Computed values

According to r²SCAN+rVV10, CsLa2Y2Te5 (P63/mmc) has a B0 of 45 GPa.
According to r²SCAN, CuTiTeO6 (C2) has a B0 of 118 GPa.
According to r²SCAN+rVV10, Ca3Pr4C2Br10 (P-1) has a B0 of 26 GPa.
At the r²SCAN level, Hf3IrSi3 (C2/m) shows a B0 of 181 GPa.
At the r²SCAN level, La6Ir3O (Cmc21) shows a B0 of 64 GPa.
According to r²SCAN, CaPt3 (Pm-3m) has a B0 of 161 GPa.
According to r²SCAN, Lu2MgS4 (Fd-3m) has a B0 of 70 GPa.
At the r²SCAN level, Sc2InS4 (Fd-3m) shows a B0 of 58 GPa.